Simulation summary

Calculations on a surface Si atom (bonded to 3 Co and 2 Si, and to Cl and Hf of the adsorbate; 0.1 Å below the adsorbate-free surface's top heavy atom; one of 2 alike) beside reacted HfCl4 (split into Cl3Hf (on Co and Si) and Cl (on Co and Si)) on bare CoSi2(111), ending in a Si-Co-Si trilayer (coverage 0.91 per nm²) with RPBE ΔSCF on r²SCAN+rVV10 geometries (remark: its lab check passed, but had no case like this; other products may be lower) yield a Si 2p3/2 core-level binding energy (CLBE, Fermi-level reference, aligned to one measured peak) of 99.55 eV and a binding energy offset of the silicon 2p3/2 photoemission peak from the substrate's own peak of 0.05 eV.
Calculations on a surface Si atom (bonded to 3 O, and to O of the adsorbate; 1.4 Å below the adsorbate-free surface's top heavy atom) beside the adsorbed product of the step OH* + CF3COOH → O2CCF3* + H2O on OH-terminated α-cristobalite SiO2(101) bearing 4.9 single Si–OH groups per square nanometer (coverage 0.61 per nm²) with r²SCAN ΔSCF on r²SCAN+rVV10 geometries (remark: its lab check passed, but had no case like this; the product may have lower forms) yield a Si 2p3/2 core ionization energy (relative to the vacuum level of the surface with no adsorbate, calibrated using one experimental peak) of 109.06 eV, a binding energy offset of the silicon 2p3/2 photoemission peak from the substrate's own peak of 0.41 eV, a Si 2p3/2 XPS shift due to initial-state effects, measured from the substrate's own peak of 0.41 eV and a final-state term of ΔE_B(Si 2p3/2) relative to the substrate peak of 0.00 eV.
With r²SCAN ΔSCF on r²SCAN+rVV10 geometries, we obtain for a surface Si atom (bonded to 3 Si, and to S of the adsorbate; 0.4 Å below the adsorbate-free surface's top heavy atom) beside intact adsorbed COS on clean Si(100)-p(2×2) surface with asymmetric dimers (coverage 0.85 per nm²) (remark: its lab check passed, but had no case like this; partly dissociated, with a bond stretched by over 18%) a Si 2p3/2 core ionization energy (relative to the vacuum level of the surface with no adsorbate, calibrated using one experimental peak) of 104.45 eV, a binding energy offset of the silicon 2p3/2 photoemission peak from the substrate's own peak of 0.21 eV, a Si 2p3/2 XPS shift due to initial-state effects, measured from the substrate's own peak of 0.06 eV and a final-state term of ΔE_B(Si 2p3/2) relative to the substrate peak of 0.15 eV.
Calculations on a Si atom (bonded to 3 H, and to Si and Ti of the surface) of intact adsorbed Si2H6 on clean C54-TiSi2(001) (coverage 0.64 per nm²) with r²SCAN ΔSCF on r²SCAN+rVV10 geometries (remark: its lab check passed, but had no case like this; the thin slab distorts; the surface is metastable, as it has a lower form; partly dissociated, with a bond stretched by over 18%; at best metastable, as a reacted form is lower) yield a Si 2p3/2 core-level binding energy (CLBE, Fermi-level reference, aligned to one measured peak) of 99.95 eV, a binding energy offset of the silicon 2p3/2 photoemission peak from the substrate's own peak of 0.98 eV, a Si 2p3/2 XPS shift due to initial-state effects, measured from the substrate's own peak of 0.46 eV and a final-state term of ΔE_B(Si 2p3/2) relative to the substrate peak of 0.52 eV.